Calculated properties

compound & symmetry & method & density of states N(E) averaged over approximately EF ± 0.2 eV [states/eV per atom] & Fermi-surface average of vF [10⁵ m/s] & G_VRH [GPa] & Young's modulus (Voigt–Reuss–Hill average) [GPa] & stiffness matrix element C11 [GPa] & stiffness matrix element C12 [GPa] \\
\hline
TlAu₂Sb & #166 & DFT (PBEsol) & 0.456 & 10.26 & 11.35 & 32.26 & 92.73 & 62.91 \\